{"compound": "GaN (hexagonal, P63mc) with 2.78% Ti occupancy on the Ga site (1.2×10²¹ cm⁻³)", "system": "neutral dopants repeated periodically, r2SCAN lattice constants of the undoped host, site symmetry m (C_s), SOC neglected", "method": "TASK on r2SCAN geometries", "remark": "not checked against measurements; another form is close in energy, and other methods may prefer it; dopant states pin the Fermi level, so the carrier count is an estimate", "centroid of the lowest majority-spin Ti d-derived conduction-band level above the VBM [eV]": 3.34, "bottom edge of the lowest Ti d level (majority spin) in the CB relative to the VBM [eV]": 3.29, "top of the lowest Ti d level for majority spin inside the conduction band, VBM-referenced [eV]": 3.39, "occupancy of the lowest majority-spin Ti d level in the conduction band [%]": 94, "Ti character of the lowest majority spin Ti d-derived conduction-band level [%]": 83}